DFT results

1. CuCo$_{2}$Ge$_{2}$ in Pnma: DFT-r2SCAN largest atomic magnetic moment 1.09 μB, magnetisation μ$_{0M}$ 0.00 T, magnitude of the spin polarisation P at the Fermi energy 0.00 %, E(lowest non-FM order) − E(FM) -30 meV per magnetic atom
2. TiRhAs in Pnma: DFT-PBEsol ρ$_{calc}$ 8.52 g cm⁻³, energy relative to competing phases -96 meV per atom, DOS at the Fermi level 0.17 per eV per atom
3. SnP$_{2}$Se$_{3}$S$_{3}$ in R3: r²SCAN+rVV10 largest principal value of the r2SCAN BTE lattice thermal conductivity tensor at 300 K 4.37 W/m·K
4. SnTaS2 in P63/mmc: r²SCAN+rVV10 bulk elastic modulus 84 GPa